Computed values

[r²SCAN] Ga3AlPN3 (Pm), -0.8% uniaxial strain along [100]: longest P–X distance (X = first-shell neighbor) = 2.268 angstrom, mean transverse strain ε_trans = 0.163 %
[GGA-PBEsol] Ti3HfSi2C6 (P3m1), (0001) biaxial strain, ε = +0.75% (remark: doubtful): mean clamped-ion dielectric constant = 16.63, orientationally averaged refractive index in the long-wavelength limit = 4.078